First-principles data

[r2SCAN] Sr4ZrRu3O12 (space group P21/c) (remark: the magnetic order is undecided): maximum local magnetic moment = 1.15 μ_B, magnetisation μ_0M = 0.28 T, absolute value of the spin polarization at E_F = 100 %, energy by which FM order is favored over the best competing order = 0.0 meV per magnetic atom
[r²SCAN+U] Cs3FeO(AsO4) (space group Ima2): maximum local magnetic moment = 3.20 μ_B, magnetisation μ_0M = 0.00 T, energy by which FM order is favored over the best competing order = -75 meV per magnetic atom
[r²SCAN+U] YMn7O12 (space group Im-3): maximum local magnetic moment = 3.51 μ_B, magnetisation μ_0M = 1.59 T, absolute value of the spin polarization at E_F = 100 %, energy by which FM order is favored over the best competing order = 56 meV per magnetic atom
[PBE] U5Ge3 (space group P63/mcm): maximum local magnetic moment = 1.84 μ_B, magnetisation μ_0M = 0.26 T, absolute value of the spin polarization at E_F = 29 %